compound & space group & case & functional & remark & result \\
\hline
rock-salt AgCl & Fm-3m & +3% shear strain between [001] and [110] & MACE-MPA-0+D3(BJ) (machine-learned potential) & - & total energy per atom referenced to zero strain 0.252 meV per atom; shear stress σ$_{s}$ 0.128 GPa \\
ordered GaP$_{0.625}$As$_{0.375}$ & Pm, no. 6 & +1.5% (100) biaxial strain, out-of-plane dimension fixed & revPBE & - & total energy per atom referenced to zero strain 5.111 meV per atom; average in-plane stress (tensile positive) 2.376 GPa \\
ordered W$_{0.5}$Mo$_{0.5}$Se$_{2}$ & Pmmn, no. 59 & ε_[001] = -1.5%, uniaxial & PET-OMAD-S+D3(BJ) (machine-learned potential) & - & total energy per atom referenced to zero strain 2.564 meV per atom; tension-positive uniaxial stress -2.893 GPa \\
ScBiO$_{3}$ & Cc, no. 9 & (100) in-plane biaxial strain of -2.4% & PET-MAD-S 1.6 (machine-learned potential) & doubtful & total energy per atom referenced to zero strain 9.576 meV per atom; average in-plane stress (tensile positive) -4.829 GPa \\
half-Heusler TaFeSb & F-43m, no. 216 & (001) in-plane biaxial strain of -0.5% & PET-OMat-S (machine-learned potential) & - & total energy per atom referenced to zero strain 1.029 meV per atom; average in-plane stress (tensile positive) -1.855 GPa \\
VMo4Si10 & I4/mmm & -1.6% uniaxial strain along [001] & PET-OMAD-S (machine-learned potential) & - & total energy per atom referenced to zero strain 4.593 meV per atom; tension-positive uniaxial stress -7.184 GPa \\
rocksalt KCl & Fm-3m, no. 225 & (001) in-plane biaxial strain of -3.6% & PBE+D3(BJ) & - & total energy per atom referenced to zero strain 14.90 meV per atom; average in-plane stress (tensile positive) -2.376 GPa \\
CaPtCdSn & Amm2, no. 38 & (010) in-plane biaxial strain of -3% & MACE-MPA-0 (machine-learned potential) & - & total energy per atom referenced to zero strain 11.27 meV per atom; average in-plane stress (tensile positive) -2.839 GPa \\
24R-SiC & R3m, no. 160 & ε_[1-100] = +2.4%, uniaxial & DFT-PBE & - & total energy per atom referenced to zero strain 8.355 meV per atom; tension-positive uniaxial stress 10.62 GPa \\
InGaAl4N6 & Cm & -2.25% uniaxial strain along [100], other dimensions held & DFT-PBEsol & - & total energy per atom referenced to zero strain 6.210 meV per atom; tension-positive uniaxial stress -7.640 GPa \\
ordered Mg$_{0.5}$Zn$_{0.5}$O & P4mm, no. 99 & ε_[001] = +0.75%, uniaxial & rigid-ion Morse (force field) & - & total energy per atom referenced to zero strain 0.388 meV per atom; tension-positive uniaxial stress 1.755 GPa \\
PtNiAl3 & P3m1 & -1.6% uniaxial strain along [1-100] & MACE-MPA-0 (machine-learned potential) & - & total energy per atom referenced to zero strain 2.176 meV per atom; tension-positive uniaxial stress -2.903 GPa \\
Co$_{3}$NiSi$_{8}$ & I4/mmm, no. 139 & +2.25% (001) biaxial strain, out-of-plane dimension fixed & SevenNet-l3i5 (machine-learned potential) & - & total energy per atom referenced to zero strain 14.29 meV per atom; average in-plane stress (tensile positive) 7.380 GPa \\
PtNi$_{3}$Al$_{4}$ & P4/mmm, no. 123 & sheared by +5.4% between the [001] and [110] axes & PET-MAD-S 1.6 (machine-learned potential) & - & total energy per atom referenced to zero strain 12.48 meV per atom; shear stress σ$_{s}$ 5.956 GPa \\
WMoS2Se2 & Pm & +3% biaxial strain in the (001) plane, other dimensions held & GFN1-xTB (tight binding) & doubtful: it relaxed to a cell whose proportions differ from the given one's by over 8% & total energy per atom referenced to zero strain 18.99 meV per atom; average in-plane stress (tensile positive) 5.248 GPa \\
ordered W$_{0.2}$Mo$_{0.8}$ & Fmmm, no. 69 & (001) in-plane biaxial strain of -1% & EAM (force field) & - & total energy per atom referenced to zero strain 4.810 meV per atom; average in-plane stress (tensile positive) -4.985 GPa \\
Pb$_{6}$S$_{5}$Se & C2/m, no. 12 & (100) in-plane biaxial strain of +1.5% & DFT-PBEsol & - & total energy per atom referenced to zero strain 3.771 meV per atom; average in-plane stress (tensile positive) 1.546 GPa \\
MgBi2TiO6 & R-3 & +0.5% biaxial strain in the (0001) plane & SevenNet-0 (machine-learned potential) & - & total energy per atom referenced to zero strain 0.474 meV per atom; average in-plane stress (tensile positive) 1.176 GPa \\
FePt$_{2}$Ni$_{9}$ & Cmmm, no. 65 & (001) in-plane biaxial strain of +4.5% & EAM (force field) & - & total energy per atom referenced to zero strain 18.74 meV per atom; average in-plane stress (tensile positive) 4.776 GPa \\
ε-InSe & P-6m2 & -2% biaxial strain in the (0001) plane & PBE+D3(BJ) & - & total energy per atom referenced to zero strain 6.519 meV per atom; average in-plane stress (tensile positive) -1.672 GPa \\
cubic BaCl$_{2}$ & - & ε_[001] = -0.75%, uniaxial & DFT-PBE & - & total energy per atom referenced to zero strain 0.296 meV per atom; tension-positive uniaxial stress -0.315 GPa \\
ordered Ga$_{0.875}$Al$_{0.125}$As & Cm, no. 8 & (100) in-plane biaxial strain of -1% & GFN1-xTB (tight binding) & - & total energy per atom referenced to zero strain 1.516 meV per atom; average in-plane stress (tensile positive) -1.118 GPa \\
TaVN2 & Imm2 & -4.5% uniaxial strain along [010] & PET-OMAD-S (machine-learned potential) & - & total energy per atom referenced to zero strain 44.48 meV per atom; tension-positive uniaxial stress -33.52 GPa \\
ordered In$_{0.75}$Ga$_{0.25}$Sb & P3m1, no. 156 & (0001) in-plane biaxial strain of +1.5% & PET-MAD-S 1.6 (machine-learned potential) & - & total energy per atom referenced to zero strain 4.354 meV per atom; average in-plane stress (tensile positive) 1.365 GPa \\
InAlAsBi & Pmm2, no. 25 & -3% (100) biaxial strain, out-of-plane dimension fixed & PBEsol+D3 & - & total energy per atom referenced to zero strain 21.91 meV per atom; average in-plane stress (tensile positive) -4.164 GPa \\
ordered ZnS$_{0.6}$Te$_{0.4}$ & R3m, no. 160 & -3% axial strain along [11-20] at fixed cross-section & Stillinger-Weber (force field) & - & total energy per atom referenced to zero strain 13.59 meV per atom; tension-positive uniaxial stress -6.470 GPa \\
Ta$_{2}$VC$_{3}$ & Immm, no. 71 & (100) in-plane biaxial strain of -2.4% & PET-MAD-S 1.6 (machine-learned potential) & - & total energy per atom referenced to zero strain 20.57 meV per atom; average in-plane stress (tensile positive) -13.79 GPa \\
ZrS$_{2}$ & - & 2D sheet, uniaxial ε = +0.75% along the shortest lattice translation & PET-OMAD-S+D3(BJ) (machine-learned potential) & - & total energy per atom referenced to zero strain 0.458 meV per atom; 2D uniaxial stress σ (positive in tension) 0.523 N/m \\
Mg3Sb2P4 & P-43m & +2.4% biaxial strain in the (001) plane & DFT-PBEsol & doubtful & total energy per atom referenced to zero strain 5.282 meV per atom \\
ordered Si$_{0.5}$Sn$_{0.5}$ & P6$_{3}$mc, no. 186 & (0001) in-plane biaxial strain of +1% & GFN1-xTB (tight binding) & - & total energy per atom referenced to zero strain 1.942 meV per atom; average in-plane stress (tensile positive) 1.126 GPa \\
LiH & Fm-3m & +3% uniaxial strain along [110] & DFT (LDA) & - & total energy per atom referenced to zero strain 2.296 meV per atom; tension-positive uniaxial stress 3.091 GPa \\
ordered In$_{0.75}$Ga$_{0.25}$Se & I422, no. 97 & (110) in-plane biaxial strain of +1.2% & DFT-PBEsol & - & total energy per atom referenced to zero strain 1.432 meV per atom; average in-plane stress (tensile positive) 0.774 GPa \\